1. orthorhombic In6Ga (Pbcm, No. 57): r²SCAN mean ε2 of the transitions between bands from 800 to 2500 nm 109.3, mean absorption of a small sphere in water from 700 to 1350 nm 0.9 μm² per μm³, mean absorption of a small sphere in water from 400 to 700 nm 4.0 μm² per μm³
2. MgIn2 (P4/nmm): r2SCAN+rVV10 mean ε2 of the transitions between bands from 800 to 2500 nm 77.1, mean absorption of a small sphere in water from 700 to 1350 nm 0.9 μm² per μm³, mean absorption of a small sphere in water from 400 to 700 nm 3.6 μm² per μm³
3. hexagonal Mg6GaGe2 (P-62m, No. 189): r²SCAN mean ε2 of the transitions between bands from 800 to 2500 nm 17.3, mean absorption of a small sphere in water from 700 to 1350 nm 4.1 μm² per μm³, mean absorption of a small sphere in water from 400 to 700 nm 8.6 μm² per μm³
4. Pa2Fe3Co (Cm): r²SCAN mean ε2 of the transitions between bands from 800 to 2500 nm 53.1, mean absorption of a small sphere in water from 700 to 1350 nm 4.0 μm² per μm³, mean absorption of a small sphere in water from 400 to 700 nm 11.0 μm² per μm³
5. hexagonal IrPt2 (P63/mmc, No. 194): r²SCAN mean ε2 of the transitions between bands from 800 to 2500 nm 90.4, mean absorption of a small sphere in water from 700 to 1350 nm 1.6 μm² per μm³, mean absorption of a small sphere in water from 400 to 700 nm 9.8 μm² per μm³
6. rhombohedral Y8AuP3S4 (R-3m, No. 166): r²SCAN mean ε2 of the transitions between bands from 800 to 2500 nm 25.6, mean absorption of a small sphere in water from 700 to 1350 nm 13.4 μm² per μm³, mean absorption of a small sphere in water from 400 to 700 nm 20.2 μm² per μm³
7. orthorhombic MgAl5 (Cmcm, No. 63): r²SCAN mean ε2 of the transitions between bands from 800 to 2500 nm 112.3, mean absorption of a small sphere in water from 700 to 1350 nm 0.7 μm² per μm³, mean absorption of a small sphere in water from 400 to 700 nm 2.3 μm² per μm³
8. cubic Cd2In3 (I-43d, No. 220): r²SCAN mean ε2 of the transitions between bands from 800 to 2500 nm 86.3, mean absorption of a small sphere in water from 700 to 1350 nm 1.3 μm² per μm³, mean absorption of a small sphere in water from 400 to 700 nm 7.3 μm² per μm³
9. Nb2ON2F (P-1): r²SCAN mean ε2 of the transitions between bands from 800 to 2500 nm 11.3, mean absorption of a small sphere in water from 700 to 1350 nm 12.1 μm² per μm³, mean absorption of a small sphere in water from 400 to 700 nm 7.1 μm² per μm³
10. NaTa2CN2 (P-3m1): r²SCAN mean ε2 of the transitions between bands from 800 to 2500 nm 4.8, mean absorption of a small sphere in water from 700 to 1350 nm 5.9 μm² per μm³, mean absorption of a small sphere in water from 400 to 700 nm 20.0 μm² per μm³
11. orthorhombic Sc3GeSe2 (Immm, No. 71): r²SCAN mean ε2 of the transitions between bands from 800 to 2500 nm 4.1, mean absorption of a small sphere in water from 700 to 1350 nm 9.4 μm² per μm³, mean absorption of a small sphere in water from 400 to 700 nm 15.0 μm² per μm³
12. cubic Dy4MgRu (F-43m, No. 216): r²SCAN mean ε2 of the transitions between bands from 800 to 2500 nm 40.5, mean absorption of a small sphere in water from 700 to 1350 nm 5.4 μm² per μm³, mean absorption of a small sphere in water from 400 to 700 nm 14.5 μm² per μm³